Formula; Symmetry; Functional; Mean distance from Pb to its 5 nearest neighbours [Å]
PbSi2C2Sn; Cm; GGA-PBEsol; 3.094